First-principles data

amorphous InGaZnO4 (cooled at 3 K/ps), O atom (neighbours Zn at 1.95 Å (which has 3 O), Zn at 1.95 Å (4 O), Zn at 2.09 Å (5 O), In at 2.10 Å (5 O); 2.7 Å from the defect) at an O vacancy holding two H (charge 0; as two H on metals; the missing O was bonded to 1 In, 1 Ga and 1 Zn; nearest metals Zn at 2.1 Å, In at 2.1 Å, Zn at 2.7 Å, Ga at 3.0 Å and Ga at 3.1 Å) by r2SCAN (remark: such values missed their lab check; a learned potential made the glass) → ¹⁷O QCC (C_Q) -2.15 MHz, quadrupolar asymmetry 0.74